Simulation summary

[CCSD(T)//ωB97X-D3(BJ)] the gas-phase dissociative ionization e⁻ + TiF(NH2) → Ti(NH2)⁺ + F + 2 e⁻ (remark: not checked against measurements): thermochemical reaction threshold ΔE(0 K) = 12.93 eV
[CCSD(T)//ωB97X-D3(BJ)] gas-phase ion-pair formation e⁻ + MoMeF2 → MoF2⁻ + CH3⁺ + e⁻ (remark: not checked against measurements; a ground state's spin is unsure): thermochemical reaction threshold ΔE(0 K) = 10.98 eV
[ωB97M-V//ωB97X-D3(BJ)] electron ionization of gaseous Mo(CO)2(NO) with neutral loss of Mo(CO)2 to leave NO⁺ and 2 free electrons (remark: not checked against measurements; a ground state's spin is unsure): thermochemical reaction threshold ΔE(0 K) = 11.79 eV
[PBE0-D3(BJ)//ωB97X-D3(BJ)] gas-phase dissociative electron attachment e⁻ + tmeda → (CH3)2NCH2CH2 + NMe2⁻, parent molecule: tetramethylethylenediamine (remark: not checked against measurements): thermochemical reaction threshold ΔE(0 K) = 2.70 eV
[r²SCAN-D4//ωB97X-D3(BJ)] gas-phase ion-pair formation e⁻ + tBuI → CH3CICH3⁺ + CH3⁻ + e⁻, parent molecule: tert-butyl iodide (remark: not checked against measurements): thermochemical reaction threshold ΔE(0 K) = 10.56 eV
[CCSD(T)//ωB97X-D3(BJ)] gas-phase ion-pair formation e⁻ + Te(OH)(OiPr) → Te(OiPr)⁺ + OH⁻ + e⁻ (remark: not checked against measurements): thermochemical reaction threshold ΔE(0 K) = 9.18 eV
[B2GP-PLYP-D3(BJ)//ωB97X-D3(BJ)] gas-phase ion-pair formation e⁻ + YCl3(NHMe2) → YCl3⁻ + HNMe2⁺ + e⁻ (remark: not checked against measurements): thermochemical reaction threshold ΔE(0 K) = 8.44 eV
[ωB97M-V//ωB97X-D3(BJ)] gas-phase dissociative ionization e⁻ + ScCl2(NHMe) → ScCl2 + NHMe⁺ (rearranged) + 2 e⁻ (remark: not checked against measurements; unsure, as CCSD(T) disagrees): thermochemical reaction threshold ΔE(0 K) = 9.98 eV
[ωB97M-V//ωB97X-D3(BJ)] the gas-phase dissociative ionization e⁻ + TiClBr3 → TiBr3 + Cl⁺ + 2 e⁻ (remark: not checked against measurements): thermochemical reaction threshold ΔE(0 K) = 16.58 eV
[CCSD(T)//ωB97X-D3(BJ)] dissociative electron capture by gaseous CF3CH=CF2 to yield CF3CHCF and F⁻, parent molecule: 1,1,3,3,3-pentafluoropropene (remark: not checked against measurements): thermochemical reaction threshold ΔE(0 K) = 2.11 eV
[r²SCAN-D4//ωB97X-D3(BJ)] electron ionization of gaseous Fe(CO)4(OH2) with neutral loss of Fe(CO)4 to leave H2O⁺ and 2 free electrons (remark: not checked against measurements; the double hybrid and the other functionals disagree; a ground state's spin is unsure): thermochemical reaction threshold ΔE(0 K) = 12.86 eV
[B2GP-PLYP-D3(BJ)//ωB97X-D3(BJ)] gas-phase dissociative ionization e⁻ + SnH(OMe)2 → Sn(OMe)2⁺ (rearranged) + H + 2 e⁻ (remark: not checked against measurements): thermochemical reaction threshold ΔE(0 K) = 9.11 eV
[B2GP-PLYP-D3(BJ)//ωB97X-D3(BJ)] gas-phase dissociative ionization e⁻ + ZnEt2(thf) → ZnEt(thf) + C2H5⁺ + 2 e⁻, thf: tetrahydrofuran (remark: not checked against measurements): thermochemical reaction threshold ΔE(0 K) = 10.95 eV
[ωB97M-V//ωB97X-D3(BJ)] F-loss channel forming Ru(OH)⁻ in DEA to gaseous RuF(OH) (remark: not checked against measurements; a ground state's spin is unsure): thermochemical reaction threshold ΔE(0 K) = 4.20 eV
[CCSD(T)//ωB97X-D3(BJ)] reaction RhF(NH2)(g) + e⁻ → Rh(NH2)⁺(g) + F⁻(g) + e⁻ (remark: not checked against measurements; a ground state's spin is unsure): thermochemical reaction threshold ΔE(0 K) = 8.45 eV
[CCSD(T)//ωB97X-D3(BJ)] Cl⁻ production by DEA to gas-phase SeOCl2 with SeOCl as the neutral fragment (remark: not checked against measurements): thermochemical reaction threshold ΔE(0 K) = -1.33 eV
[PBE0-D3(BJ)//ωB97X-D3(BJ)] neutral loss of OH on electron ionization of gaseous V(OH)3 (products: V(OH)2⁺ + OH + 2 e⁻) (remark: not checked against measurements): thermochemical reaction threshold ΔE(0 K) = 11.43 eV
[PBE0-D3(BJ)//ωB97X-D3(BJ)] gas-phase dissociative ionization e⁻ + SiMe3(NCO) → SiMe2(NCO) + CH3⁺ + 2 e⁻ (remark: not checked against measurements): thermochemical reaction threshold ΔE(0 K) = 13.81 eV
[ωB97M-V//ωB97X-D3(BJ)] the gas-phase dissociative electron attachment e⁻ + GeH2I → GeH2 + I⁻ (remark: not checked against measurements): thermochemical reaction threshold ΔE(0 K) = -1.23 eV
[r²SCAN-D4//ωB97X-D3(BJ)] gas-phase ion-pair formation e⁻ + Ga(vinyl)3 → Ga(vinyl)2⁺ + C2H3⁻ + e⁻ (remark: not checked against measurements): thermochemical reaction threshold ΔE(0 K) = 9.02 eV
[CCSD(T)//ωB97X-D3(BJ)] reaction PtBr(CO)2(g) + e⁻ → Pt(CO)2⁺(g) + Br⁻(g) + e⁻ (remark: not checked against measurements): thermochemical reaction threshold ΔE(0 K) = 7.33 eV
[B2GP-PLYP-D3(BJ)//ωB97X-D3(BJ)] gas-phase dissociative ionization e⁻ + SiMe2(OSiH3) → SiMe(OSiH3)⁺ + CH3 + 2 e⁻ (remark: not checked against measurements): thermochemical reaction threshold ΔE(0 K) = 10.09 eV
[r²SCAN-D4//ωB97X-D3(BJ)] the gas-phase dissociative ionization e⁻ + RhCp(CO)(SMe2) → Rh(CO)(SMe2)⁺ + Cp + 2 e⁻ (remark: not checked against measurements; a ground state's spin is unsure): thermochemical reaction threshold ΔE(0 K) = 10.09 eV
[r²SCAN-D4//ωB97X-D3(BJ)] the gas-phase dissociative electron attachment e⁻ + C5F12 → n-C4F9 + CF3⁻, parent molecule: perfluoropentane (remark: not checked against measurements): thermochemical reaction threshold ΔE(0 K) = 2.01 eV